Calculated properties

NbS2Cl2, 2D sheet, on the lattice of NbS2Br2 by LDA -> electron affinity 4.4 eV
BiSbSeTe2, 2D sheet by PBE (remark: doubtful) -> electron affinity 4.6 eV
Sn3Se4S2, 2D sheet, -2% uniaxial strain in its plane, at right angles to a shortest lattice vector by PBEsol -> electron affinity 5.2 eV
BiSbTe3, 2D sheet by PBE+D3(BJ) -> electron affinity 4.2 eV
InSbSeTe2, 2D sheet by HSE06@PBE (remark: doubtful) -> electron affinity 4.1 eV
BiInBr6, 2D sheet, +4.8% biaxial strain in its plane by LDA -> electron affinity 4.2 eV
WMoSe4, 2D sheet, +1.5% uniaxial strain in its plane, at right angles to a shortest lattice vector by PBE -> electron affinity 3.7 eV
BiSnSbS4, 2D sheet by HSEsol (remark: doubtful) -> electron affinity 5.2 eV
WMo2S6, 2D sheet, +1.6% biaxial strain in its plane by HSE06@PBE -> electron affinity 3.9 eV
Bi2Se2Te, sheet, +2% biaxial strain in its plane by LDA -> electron affinity 5.2 eV
MoS2, 2D sheet by PBE0@PBE -> electron affinity 3.5 eV
PbO, 2D sheet, +2.4% uniaxial strain in its plane, at right angles to a shortest lattice vector, other dimensions held by HSE03 -> electron affinity 1.8 eV
GeBi2Te4, sheet, +2% biaxial strain in its plane by PBE -> electron affinity 4.4 eV
WMo3O12, 2D sheet, +2% uniaxial strain in its plane, at right angles to a shortest lattice vector by PBEsol (remark: doubtful) -> electron affinity 8.0 eV
MnBr2, 2D sheet, on the lattice of MnCl2 by r²SCAN -> electron affinity 4.0 eV
HgCl2, 2D sheet by r²SCAN -> electron affinity 4.9 eV